Calculations on the reaction WOF4(g) + 5/3 Si3H8(g) → WSi2(s) + 2 SiF2(g) + SiO(g) + 20/3 H2(g) with ωB97M(2) with measured sublimation enthalpies and rev-vdW-DF2's formation energy of the solid (remark: the same calculation in ωB97M-V missed its lab check) yield a ΔH_298K for the reaction of -1.02 eV.
Calculations on the reaction 3 MoO2Br2(g) + 4 CO(g) → Mo(s) + 2 MoOBr3(g) + 4 CO2(g) with ωB97M(2) with measured sublimation enthalpies (remark: the same calculation in ωB97M-V missed its lab check) yield a ΔH_298K for the reaction of -1.95 eV.
Calculations on the reaction Ti(N(CH3)2)4(g) + 3 Al(CH3)3(g) → Al3Ti(s) + 4 CH3NCH2(g) + 5/2 C2H6(g) + 4 CH4(g) with CCSD(T) with measured sublimation enthalpies and rev-vdW-DF2's formation energy of the solid yield a ΔH_298K for the reaction of 0.79 eV.
Calculations on the reaction Ru(cod)(CO)3(g) + 19 N2O(g) → Ru(s) + 11 CO2(g) + 6 H2(g) + 19 N2(g) (cod: 1,5-cyclooctadiene) with ωB97M-V with measured sublimation enthalpies (remark: this method missed its lab check) yield a ΔH_298K for the reaction of -58.03 eV.
Calculations on the reaction NbCp(CO)4(g) + Si2Cl6(g) + 23/6 H2(g) → NbSi2(s) + 5/3 CH3CCH(g) + 4 CO(g) + 6 HCl(g) with CCSD(T) with measured sublimation enthalpies and rev-vdW-DF2's formation energy of the solid yield a ΔH_298K for the reaction of 6.61 eV.
With ωB97M-V with measured sublimation enthalpies and rev-vdW-DF2's formation energy of the solid, we obtain for the reaction 21/10 [AlCl3]2(g) + TiI4(g) + 7/2 H2(g) → TiAl(s) + 14/5 AlCl2I(g) + 2/5 AlI3(g) + 7 HCl(g) (remark: this method missed its lab check) a ΔH_298K for the reaction of 8.70 eV.
Calculations on the reaction 3 Rh(acac)3(g) + 8 SiH2I2(g) → Rh3Si4(s) + 4 SiI4(g) + 9 CH3CCH(g) + 9 CH2CO(g) + 7/2 H2(g) + 9 H2O(g) (acac: acetylacetonate) with ωB97M-V with measured sublimation enthalpies and rev-vdW-DF2's formation energy of the solid (remark: this method missed its lab check) yield a ΔH_298K for the reaction of 18.03 eV.
With ωB97M-V with measured sublimation enthalpies and rev-vdW-DF2's formation energy of the solid, we obtain for the reaction 7/3 Al(CH3CH(CH2)CH3)3(g) + 1/3 [CuI]3(g) → CuAl2(s) + 1/3 AlI3(g) + 7 CH3C(CH2)CH3(g) + 7/2 H2(g) (remark: this method missed its lab check) a ΔH_298K for the reaction of 3.76 eV.
With ωB97M(2) with measured sublimation enthalpies, we obtain for the reaction 1/2 [RhCl3]2(g) + 3/2 SiH4(g) → Rh(s) + 3/2 SiCl2(g) + 3 H2(g) (remark: the same calculation in ωB97M-V missed its lab check) a ΔH_298K for the reaction of -2.32 eV.
With ωB97M(2) with measured sublimation enthalpies, we obtain for the reaction Al(CH3)3(g) + 1/3 [CuCl]3(g) → Cu(s) + Al(CH3)2Cl(g) + CH3(g) (remark: the same calculation in ωB97M-V missed its lab check) a ΔH_298K for the reaction of 0.65 eV.
Calculations on the reaction Ru(acac)3(g) + 2 SiH3Cl(g) → RuSi(s) + 3 CH3CHO(g) + 2 CH3CCH(g) + SiCl2(g) + 3 CO(g) + 7/2 H2(g) (acac: acetylacetonate) with ωB97M-V with measured sublimation enthalpies and rev-vdW-DF2's formation energy of the solid (remark: this method missed its lab check) yield a ΔH_298K for the reaction of 6.30 eV.
Calculations on the reaction 2 Ni(acac)2(g) + 1/2 Si2Cl6(g) + 7/2 H2(g) → Ni2Si(s) + 4 CH3C(O)CHCCH2(g) + 3 HCl(g) + 4 H2O(g) (acac: acetylacetonate) with CCSD(T) with measured sublimation enthalpies and rev-vdW-DF2's formation energy of the solid yield a ΔH_298K for the reaction of 6.85 eV.
Calculations on the reaction Co(EtCp)2(g) + 2 SiH4(g) → CoSi2(s) + 2 cyclo[C(CHCH3)CHCHCHCH](g) + 5 H2(g) with ωB97M-V with measured sublimation enthalpies and rev-vdW-DF2's formation energy of the solid (remark: this method missed its lab check) yield a ΔH_298K for the reaction of -0.10 eV.
With ωB97M(2) with measured sublimation enthalpies and rev-vdW-DF2's formation energy of the solid, we obtain for the reaction TiBr4(gas) + 4 SiH3N(CH3)2(gas) ⟶ TiSi2(solid) + 4 CH3NCH2(gas) + 2 SiBr2(gas) + 8 H2(gas) (remark: the same calculation in ωB97M-V missed its lab check) a ΔH_298K for the reaction of 7.90 eV.
Calculations on the reaction 3 IrCp(CO)2(g) + 5/3 Si3H8(g) → Ir3Si5(s) + 3 CpH(g) + 6 CO(g) + 31/6 H2(g) with ωB97M(2) with measured sublimation enthalpies and rev-vdW-DF2's formation energy of the solid (remark: the same calculation in ωB97M-V missed its lab check) yield a ΔH_298K for the reaction of -1.62 eV.
Calculations on the reaction IrCp(CO)2(g) + 1/2 CH3CH2OH(g) → Ir(s) + CpH(g) + 1/2 CH3CHO(g) + 2 CO(g) with ωB97M(2) with measured sublimation enthalpies (remark: the same calculation in ωB97M-V missed its lab check) yield a ΔH_298K for the reaction of 1.94 eV.
Calculations on the reaction Co(CH2CHCH2)(CO)3(g) + 2 SiHCl3(g) + 1/2 H2(g) → CoSi(s) + SiCl4(g) + 3/2 C2H4(g) + 3 CO(g) + 2 HCl(g) with ωB97M-V with measured sublimation enthalpies and rev-vdW-DF2's formation energy of the solid (remark: this method missed its lab check) yield a ΔH_298K for the reaction of 0.52 eV.
Calculations on the reaction 3 MoI4(g) + 7 SiHCl3(g) + H2(g) → Mo3Si(s) + 6 SiCl2I2(g) + 9 HCl(g) with ωB97M(2) with measured sublimation enthalpies and rev-vdW-DF2's formation energy of the solid (remark: the same calculation in ωB97M-V missed its lab check) yield a ΔH_298K for the reaction of -0.48 eV.
Calculations on the reaction 5 MoO2Br2(g) + 18 SiHCl3(g) + 18 H2(g) → Mo5Si3(s) + 5 SiBr2(g) + 10 SiO(g) + 54 HCl(g) with CCSD(T) with measured sublimation enthalpies and rev-vdW-DF2's formation energy of the solid yield a ΔH_298K for the reaction of 49.19 eV.
Calculations on the reaction TaCp(CO)4(g) + 3/2 [AlCl3]2(g) + 5 H2(g) → Al3Ta(s) + CpH(g) + 4 CO(g) + 9 HCl(g) with ωB97M(2) with measured sublimation enthalpies and rev-vdW-DF2's formation energy of the solid (remark: the same calculation in ωB97M-V missed its lab check) yield a ΔH_298K for the reaction of 13.06 eV.
With ωB97M(2) with measured sublimation enthalpies and rev-vdW-DF2's formation energy of the solid, we obtain for the reaction Ni(acac)2(g) + 2/3 Si3H8(g) → NiSi2(s) + 2 CH3C(O)CHCCH2(g) + 5/3 H2(g) + 2 H2O(g) (acac: acetylacetonate) (remark: the same calculation in ωB97M-V missed its lab check) a ΔH_298K for the reaction of 2.03 eV.
With ωB97M(2) with measured sublimation enthalpies and rev-vdW-DF2's formation energy of the solid, we obtain for the reaction Rh(CH2CHCH2)3(g) + Al(C2H5)3(g) → RhAl(s) + 5/2 CH3CHCH2(g) + 15/4 C2H4(g) (remark: the same calculation in ωB97M-V missed its lab check) a ΔH_298K for the reaction of -1.05 eV.
With ωB97M-V with measured sublimation enthalpies and rev-vdW-DF2's formation energy of the solid, we obtain for the reaction 4 RuCp2(g) + 26 Al(CH3)2Cl(g) → Ru4Al13(s) + 13 Al(CH3)Cl2(g) + 20 C2H2(g) + 39 CH3(g) (remark: this method missed its lab check) a ΔH_298K for the reaction of 101.46 eV.
With ωB97M-V with measured sublimation enthalpies and rev-vdW-DF2's formation energy of the solid, we obtain for the reaction Ir(CH2CHCH2)3(g) + 3/2 Al(CH3)2Cl(g) → IrAl(s) + 1/2 AlCl3(g) + 3 CH3CHCH2(g) + 3/2 C2H2(g) + 3/2 H2(g) (remark: this method missed its lab check) a ΔH_298K for the reaction of 0.86 eV.